Computed values

compound & symmetry & case & theory & remark & result \\
\hline
CoVSi & P$\bar{6}$2m, no. 189 & at the lattice parameters of TiCoSi & LDA & - & calculated E$_{gap}$ 0.00 eV \\
ReMoW$_{2}$Se$_{8}$ & Pmm2, no. 25 & - & GFN1-xTB (tight binding) & doubtful: it relaxed to a cell whose proportions differ from the given one's by over 8%; without LO-TO splitting & top zone-centre optical mode 303 cm⁻¹ \\